First-principles data

| Formula | Space group | System | expt. | Method | Remark | Result |
|---|---|---|---|---|---|---|
| Ba2Pd3AuSn4 | P-4m2 | neutral Pd interstitial, 30-atom cell | - | HSE06 | - | electronic DOS in a window of about ±0.4 eV centered on the Fermi energy 0.412 states/eV per atom |
| Ta<sub>2</sub>Zn<sub>3</sub>Al<sub>3</sub> | Pmmm | point defect Ga<sub>Zn</sub> (next to 4 Al, 4 Ta and 4 Zn), 1 in 12 | - | HSE06 | - | electronic DOS in a window of about ±0.4 eV centered on the Fermi energy 0.277 states/eV per atom |
| In7GaSe8 | Cm | - | - | rVV10 | - | polycrystalline shear modulus in the Voigt-Reuss-Hill approximation 14.28 GPa; polycrystalline Young's modulus (Hill) 36.69 GPa; ν<sub>H</sub> 0.285 |
| CrMnIrSi | F-43m | (110) face, 8.2 Å film | - | HSE06 | doubtful: it includes the strain energy of another functional's geometry | E<sub>surf</sub> 1.32 J/m² |
| Ba<sub>2</sub>Se<sub>3</sub> | Cmc2<sub>1</sub> | point defect Se<sub>i</sub><sup>0</sup>, 30-atom cell, Se-rich | - | GGA-PBEsol | - | formation energy E<sub>f</sub> -0.15 eV |
| BeZn<sub>3</sub>Te<sub>4</sub> | P-4m2 | point defect P<sub>Te</sub> (next to 2 Be and 2 Zn), 1 in 16 | - | r²SCAN | - | substitution energy 1.23 eV |
| Au<sub>2</sub>AgIn<sub>2</sub> | Pmmn | (100) face, 9.2 Å film | - | GGA-PBEsol | - | electronic DOS in a window of about ±0.2 eV centered on the Fermi energy 0.345 states/eV per atom |
| Ba2Pd6AlSb | R-3m | - | - | GGA-PBEsol | - | E<sub>form</sub> -0.59 eV atom⁻¹ |
| GeSi3C3Sn | Amm2 | As substituting for C (4-fold site), 1 in 12 | - | GGA-PBEsol | - | substitution energy 1.19 eV |
| HfW<sub>2</sub>TiO<sub>8</sub> | Immm | (001) face, 6.9 Å film | - | HSE06 | - | electron work function 5.35 eV |
| MnFeGa | I4mm | (110) face, 3.7 Å film | - | HSE06 | - | net magnetic moment μ 2.39 μB per atom |
| Zr3TiNi4Ge4 | P-43m | - | - | PBE0 | - | volume 16.1 Å^3/atom |
| Ni4AuAgIn6 | P2/m | neutral Ni vacancy (site 2 of 4), 36-atom cell | - | r²SCAN | - | electronic DOS in a window of about ±0.4 eV centered on the Fermi energy 0.451 states/eV per atom |
| Pd<sub>2</sub>GeSi | P4mm | - | - | AM05 | - | electronic DOS in a window of about ±0.4 eV centered on the Fermi energy 0.284 states/eV per atom |
| ZrTiSiGe | Pm | - | - | HSE06 | - | calculated energy band gap 0.00 eV |
| MoRh<sub>2</sub> | Cmcm | point defect V<sub>Rh</sub><sup>0</sup> (next to 6 Mo and 6 Rh), 36-atom cell, Rh-rich | - | r²SCAN | - | formation energy E<sub>f</sub> 2.65 eV |
| Y<sub>2</sub>Zn<sub>3</sub> | Cmcm | - | - | PET-MAD-S 1.6 (machine-learned potential) | - | polycrystalline shear modulus in the Voigt-Reuss-Hill approximation 30.37 GPa; polycrystalline Young's modulus (Hill) 78.37 GPa; highest phonon frequency at q = 0 for the cell used in the calculation 201.4 cm⁻¹; ν<sub>H</sub> 0.290; v<sub>L</sub> (polycrystal) 4.197 km s⁻¹; transverse wave speed c<sub>T</sub> in a polycrystalline solid 2.282 km s⁻¹ |
| Ti<sub>2</sub>TaSi<sub>6</sub> | C222 | (001) face, 13.1 Å film | - | optB86b-vdW | - | electronic DOS in a window of about ±0.2 eV centered on the Fermi energy 0.553 states/eV per atom |
| Mo<sub>3</sub>Co<sub>5</sub> | Cmmm | - | - | GGA-PBEsol | - | transverse wave speed c<sub>T</sub> in a polycrystalline solid 3.510 km s⁻¹; θ<sub>D</sub> from the mean sound velocity 512.2 K |
| Cs<sub>2</sub>PtH<sub>4</sub> | P4<sub>2</sub>/mnm | - | - | r²SCAN | - | volume 24.1 Å^3/atom |
| Mn<sub>4</sub>GaAl<sub>5</sub> | C2/m | (100) face, 17.7 Å film | - | r²SCAN+rVV10 | doubtful: it includes the strain energy of another functional's geometry | E<sub>surf</sub> 1.89 J/m² |
| In<sub>5</sub>GaN<sub>6</sub> | P2 | - | - | HLE17 | - | calculated max. energy gap near E<sub>F</sub> 0.259 eV; calculated energy of the lowest unoccupied state relative to the highest occupied state 0.259 eV |
| RbKZn<sub>2</sub>P<sub>2</sub> | P-3m1 | (11-20) face, 6.1 Å film | - | HSE06 | - | calculated smallest direct gap 1.786 eV |
| LuAgTe<sub>2</sub> | P-42<sub>1</sub>m | (100) face, 3.4 Å film | - | r²SCAN+SOC | - | ionization energy 5.15 eV |
| VO<sub>2</sub> | Cmcm | - | V2O4 (P21/c): formation enthalpy = -344 kcal/mol (298 K) | optB88-vdW | doubtful: it includes the strain energy of another functional's geometry | E<sub>form</sub> -2.60 eV atom⁻¹ |
| SrSnF<sub>6</sub> | R-3 | point defect In<sub>Sn</sub>, 1 in 4 | - | GGA-PBEsol | - | substitution energy 4.04 eV |
| Sc<sub>5</sub>In<sub>2</sub>GaN<sub>8</sub> | Cm | - | - | r²SCAN | - | a-axis lattice constant 20.71 Å; unit-cell edge length b 3.205 Å; cell length c 5.546 Å |
| breyite (CaSiO3) | P-1 | Pd substituting for Si (site 2 of 3), 1 in 6 | - | HSE06 | - | calculated max. energy gap near E<sub>F</sub> 2.589 eV; calculated energy of the lowest unoccupied state relative to the highest occupied state 2.589 eV |
| Ba<sub>2</sub>NiPd<sub>3</sub>P<sub>8</sub> | P-4m2 | - | - | PET-OMat-S (machine-learned potential) | - | transverse wave speed c<sub>T</sub> in a polycrystalline solid 2.516 km s⁻¹; θ<sub>D</sub> from the mean sound velocity 311.6 K |
| zincblende BeO | - | (110) face, 5.4 Å film | - | r²SCAN | - | ionization energy 7.52 eV |
| InGaAl2B2As6 | Pm | - | - | r²SCAN | - | volume 20.4 Å^3/atom |
| SrPbSe<sub>2</sub> | R-3m | (11-20) face, 6.5 Å film | - | MS0 | - | electron affinity 3.28 eV |